Calculated properties

- diffusion of the interstitial H along the (211) twin boundary in θ-CuAl2: RPBE (remark: not checked against measurements) segregation energy referenced to the identical defect in bulk CuAl2 (negative values favor segregation) -0.05 eV
- diffusion of the Al vacancy along the metastable form of the coincidence interface of Al-terminated θ-CuAl2(001) with Ta-terminated WC-type TaN(0001), matched at 3:15 surface cells, rotated by 15°, TaN strained by 0.1% and -3.7%: RPBE (remark: the same calculation in r2SCAN missed its lab check; an idealized interface; may depend on the cell's width; the clean interface may be only metastable) segregation energy referenced to the identical defect in bulk CuAl2 (negative values favor segregation) -0.97 eV